Q: What does r2SCAN give for tetragonal Ta₄BC (space group No. 124)?
A: The cell length a is 5.660 angstrom and the cell length c is 4.959 angstrom.

Q: What does PBEsol give for a manganese-on-niobium substitution (Mn_Nb) in orthorhombic NbCoCu (space group No. 74) (x_Mn = 25%)?
A: The cell length a is 4.639 angstrom, the b-axis length is 4.784 angstrom, the cell length c is 6.732 angstrom, the average distance from the dopant site to its 16 nearest neighbors is 2.787 angstrom and the ΔV/V (per-atom volumes) is -2.384 %.

Q: What does r2SCAN give for rhombohedral Y₃ScO₆ (space group No. 146)?
A: The cell length a is 5.677 angstrom and the cell length c is 14.81 angstrom.

Task: estimate the r2SCAN result for trigonal ordered In₀.₅Al₀.₅As (space group No. 164).
Answer: cell length a 3.864 angstrom and cell length c 6.402 angstrom

Q: What does r2SCAN give for monoclinic Ti₃VO₈ (space group No. 8)?
A: The cell length a is 12.21 angstrom, the b-axis length is 3.741 angstrom, the cell length c is 6.513 angstrom, the crystallographic density D_x is 3.766 g/cm^3, the average distance from each atom to its closest neighbor is 1.838 angstrom and the ∠(a, c) of the conventional cell is 107.0 deg.

Q: What does PBE give for an yttrium-on-barium substitution (Y_Ba) in tetragonal Ba₂NbTiO₆ (space group No. 123) (1 of 6 replaced)?
A: The cell length a is 4.073 angstrom, the cell length c is 8.152 angstrom, the average distance from the dopant site to its 12 nearest neighbors is 2.818 angstrom and the ΔV/V (per-atom volumes) is -0.778 %.

Q: What does r2SCAN give for an arsenic-on-selenium substitution (As_Se) (next to 1 Hg and 3 Mg) in trigonal HgMg₃S₂Se₂ (space group No. 156) (x_As = 12.5%)?
A: The cell length a is 4.142 angstrom, the cell length c is 13.60 angstrom, the average distance from the dopant site to its 4 nearest neighbors is 2.565 angstrom and the ΔV/V (per-atom volumes) is 0.117 %.

Task: estimate the PBEsol result for hexagonal SiC (space group No. 194).
Answer: cell length a 2.852 angstrom, cell length c 4.735 angstrom, crystallographic density D_x 3.992 g/cm^3, average distance from each atom to its closest neighbor 2.028 angstrom and separation of the closest pair of atoms 2.028 angstrom
In the lab, SiC (4-layer polytype, P63mc) shows a density of 3.21 g/cm³ (ceramic, sintered, mixed 4H/6H, powder with 0.6 wt% O).

Q: What does LDA give for monoclinic LiAg₂ (space group No. 10)?
A: The cell length a is 4.684 angstrom, the b-axis length is 2.858 angstrom and the cell length c is 6.838 angstrom.

Task: estimate the r2SCAN result for a silicon-on-phosphorus substitution (Si_P) (next to 4 Ga) in tetragonal ordered Ga₀.₇₅Al₀.₂₅P (space group No. 115) (1 of 16 replaced).
Answer: cell length a 3.852 angstrom, cell length c 11.02 angstrom, average distance from the dopant site to its 4 nearest neighbors 2.394 angstrom and ΔV/V (per-atom volumes) 0.546 %

Task: estimate the PBEsol result for a nitrogen-on-carbon substitution (N_C) (site 2 of 3) in orthorhombic HfTaNbC₃ (space group No. 44) (x_N = 6.67%).
Answer: cell length a 3.173 angstrom, b-axis length 4.494 angstrom, cell length c 9.516 angstrom, average distance from the dopant site to its 6 nearest neighbors 2.276 angstrom and ΔV/V (per-atom volumes) -0.290 %

Q: What does PBEsol give for an indium-on-zinc substitution (In_Zn) in orthorhombic Cu₂ZnO₄ (space group No. 70) (1 of 4 replaced)?
A: The cell length a is 7.661 angstrom, the b-axis length is 7.729 angstrom, the cell length c is 10.56 angstrom, the average distance from the dopant site to its 4 nearest neighbors is 2.070 angstrom and the ΔV/V (per-atom volumes) is 2.498 %.